Ti3Cr3BP2 (space group P-62m); r2SCAN; magnetization M: 0.4 Bohr magnetons per atom
Fe6PtAl (space group R-3m); r2SCAN; ρ_calc: 9.17 g/cm3; energy relative to competing phases: 68 meV atom⁻¹; cohesive energy (E_coh): 4.87 eV per atom; DOS at EF: 0.55 per eV per atom
Gd2MnCl (space group P6_3/mmc); PBE; theoretical band gap: 0.0 eV
PdF4 (space group Pna21); r2SCAN; shear modulus: 22.3 GPa; Young's modulus E: 56 GPa
Cs2KNiO3 (space group P2_1/m); r2SCAN; ΔEf: -1.3 eV per atom
BaThF6 (space group P-6m2); HSE06; theoretical band gap: 7.5 eV
Mn2O(PO4) (space group C2/c); r2SCAN+U+rVV10; theoretical band gap: 0.8 eV
epsilon-FeO(OH) (space group Pmn2_1), transition: Néel; r2SCAN+U fit to orders; molecular-field Néel point (fit to ordered spin states): 717 K; Curie-Weiss temperature from energy mapping: -863 K; magnon bandwidth W from a fit to the energies of magnetic configurations: 77 meV; magnon velocity from energy mapping: 28.3 km s⁻¹; vs measured: FeO(OH) (β, I4/m): Curie-Weiss temperature -640 K